Computed values

Al15C8SbS8 in C2 by HSEsol => net magnetic moment μ 0.00 μB per atom
tetragonal Rb<sub>2</sub>NiO<sub>2</sub> in I4/mmm by DFT (r2SCAN) => net magnetic moment μ 0.00 μB per atom
orthorhombic Sc<sub>3</sub>Bi<sub>2</sub>S in Immm by DFT (PBEsol) => net magnetic moment μ 0.00 μB per atom
Cd2SnGeP4 in I-4 by r²SCAN+rVV10 => net magnetic moment μ 0.00 μB per atom
hexagonal Zr<sub>2</sub>GeN in P6<sub>3</sub>/mmc by DFT (PBEsol) => net magnetic moment μ 0.00 μB per atom
monoclinic CaDy<sub>2</sub>Te<sub>4</sub> in P2/m by r²SCAN+rVV10 (remark: 4f moments left out) => net magnetic moment μ 0.00 μB per atom
cubic Y<sub>3</sub>InN in Pm-3m by r²SCAN+rVV10 => net magnetic moment μ 0.00 μB per atom
NaAgSb2 in Cmcm by r²SCAN+rVV10 => net magnetic moment μ 0.00 μB per atom
LiCuTe in P4/nmm by r²SCAN+rVV10 => net magnetic moment μ 0.00 μB per atom
monoclinic Pb<sub>16</sub>Ti<sub>7</sub>SnO<sub>32</sub> in Cm by r²SCANh => net magnetic moment μ 0.00 μB per atom
orthorhombic BiInS in Pnma by r²SCAN+rVV10 => net magnetic moment μ 0.00 μB per atom
Hg4TeSe3 in Pmn21 by DFT (r2SCAN) => net magnetic moment μ 0.00 μB per atom
orthorhombic Re<sub>5</sub>Co in Cmmm by DFT (r2SCAN) => net magnetic moment μ 0.00 μB per atom
hexagonal YPt<sub>4</sub>In<sub>4</sub> in P6<sub>3</sub>/mmc by DFT (r2SCAN) => net magnetic moment μ 0.00 μB per atom
HfTi5C3 in C2/m by DFT (r2SCAN) => net magnetic moment μ 0.00 μB per atom
hexagonal LaCu<sub>3</sub> in P6<sub>3</sub>/mmc by DFT (r2SCAN) => net magnetic moment μ 0.00 μB per atom
BiNiO3 in P21/c by DFT (r2SCAN) (remark: the magnetic order is undecided) => net magnetic moment μ 0.20 μB per atom
HfTaC2 in R-3m by r²SCAN+rVV10 => net magnetic moment μ 0.00 μB per atom
Cu2SnTe3 in Imm2 by r²SCAN+rVV10 => net magnetic moment μ 0.00 μB per atom
trigonal Li<sub>2</sub>SnI<sub>6</sub> in P-31c by r²SCAN+rVV10 => net magnetic moment μ 0.00 μB per atom
cadmium telluride (CdTe) by r²SCAN+rVV10 => net magnetic moment μ 0.00 μB per atom
monoclinic Bi<sub>3</sub>SbS<sub>6</sub> in P2<sub>1</sub>/m by r²SCAN+D4 => net magnetic moment μ 0.00 μB per atom
orthorhombic NaInBr<sub>4</sub> in P2<sub>1</sub>2<sub>1</sub>2<sub>1</sub> by DFT (r2SCAN) => net magnetic moment μ 0.00 μB per atom
rhombohedral Sc<sub>5</sub>Au<sub>4</sub>Tl in R-3m by DFT (r2SCAN) => net magnetic moment μ 0.00 μB per atom
tetragonal AuZn<sub>4</sub> in I4/m by DFT (r2SCAN) => net magnetic moment μ 0.00 μB per atom
monoclinic TaV<sub>5</sub>C<sub>6</sub> in C2/m by DFT (PBEsol) => net magnetic moment μ 0.00 μB per atom
triclinic Cu<sub>8</sub>Ti<sub>15</sub>TaO<sub>40</sub> in P1 by hybrid DFT (HSE06) (remark: the magnetic order is undecided) => net magnetic moment μ 0.08 μB per atom
cubic Ne<sub>63</sub>Br in Fm-3m by rev-vdW-DF2 (remark: the magnetic order is undecided) => net magnetic moment μ 0.02 μB per atom
rhombohedral Y<sub>2</sub>CI<sub>2</sub> in R-3m by HSE06+D3 => net magnetic moment μ 0.00 μB per atom
orthorhombic Rb<sub>16</sub>Fe<sub>15</sub>VF<sub>48</sub> in Fmmm by r²SCAN+U => net magnetic moment μ 0.09 μB per atom
orthorhombic BaSr<sub>7</sub>Cu<sub>16</sub>Si<sub>8</sub>Se<sub>32</sub> in I222 by r²SCANh => net magnetic moment μ 0.00 μB per atom
tetragonal Mg<sub>3</sub>Ag<sub>4</sub> in I4/mmm by DFT (r2SCAN) => net magnetic moment μ 0.00 μB per atom